Calculated properties

According to r2SCAN, Tl2PbP2O7 (space group R32) has a density of states effective mass for electrons of 3.0 m₀, a Nc at 300 K of 1.3e+20 cm⁻³, an energy distance from the lowest conduction band to the next of 1.10 eV, a mh* of 0.69 m₀, a density of states effective mass of holes of 0.68 m₀ and a valence-band effective DOS at 300 K of 1.4e+19 cm⁻³.

At the r2SCAN level, orthorhombic RhPrO3 (space group #62) shows a density of states effective mass for electrons of 5.3 m₀, a Nc at 300 K of 3.1e+20 cm⁻³, an energy distance from the lowest conduction band to the next of 0.00 eV, a mh* of 2.0 m₀, a density of states effective mass of holes of 2.0 m₀ and a valence-band effective DOS at 300 K of 6.9e+19 cm⁻³.

At the r²SCAN+rVV10 level, KPuBr6 (space group R-3) shows a density of states effective mass for electrons of 26 m₀, a Nc at 300 K of 3.4e+21 cm⁻³, an energy distance to the next-lowest conduction band with the same spin orientation of 0.07 eV, a mh* of 9.2 m₀, a density of states effective mass of holes of 9.5 m₀ and a valence-band effective DOS at 300 K of 7.3e+20 cm⁻³.

According to r2SCAN, monoclinic Os3TiRb2O12 (space group #5) has a density of states effective mass for electrons of 2.6 m₀, a Nc at 300 K of 1e+20 cm⁻³, an energy distance to the next-lowest conduction band with the same spin orientation of 0.16 eV, a spin splitting between the conduction band edges of 0.11 eV, a mh* of 5.3 m₀ and a density of states effective mass of holes of 4.6 m₀.

At the r²SCAN+rVV10 level, C11H16N2O3 (space group P-1) shows a density of states effective mass for electrons of 9.4 m₀, a Nc at 300 K of 7.2e+20 cm⁻³, an energy distance from the lowest conduction band to the next of 0.07 eV, a mh* of 6.1 m₀, a density of states effective mass of holes of 5.0 m₀ and a valence-band effective DOS at 300 K of 2.8e+20 cm⁻³.

At the r2SCAN level, AlF3 (space group P4/nmm) shows a density of states effective mass for electrons of 0.57 m₀, a Nc at 300 K of 1.1e+19 cm⁻³, an energy distance from the lowest conduction band to the next of 1.34 eV, a mh* of 5.0 m₀, a density of states effective mass of holes of 4.6 m₀ and a valence-band effective DOS at 300 K of 2.5e+20 cm⁻³.

At the r²SCAN+rVV10 level, monoclinic SnAl2BaS6 (space group #15) shows a density of states effective mass for electrons of 0.39 m₀, a Nc at 300 K of 6e+18 cm⁻³, an energy distance from the lowest conduction band to the next of 0.89 eV, a mh* of 3.1 m₀, a density of states effective mass of holes of 5.9 m₀ and a valence-band effective DOS at 300 K of 3.6e+20 cm⁻³.

At the r²SCAN+rVV10 level, K3Hg2Cl7 (space group I4/mmm) shows a density of states effective mass for electrons of 0.54 m₀, a Nc at 300 K of 1e+19 cm⁻³, an energy distance from the lowest conduction band to the next of 1.56 eV, a mh* of 1.2 m₀, a density of states effective mass of holes of 10 m₀ and a valence-band effective DOS at 300 K of 8.1e+20 cm⁻³.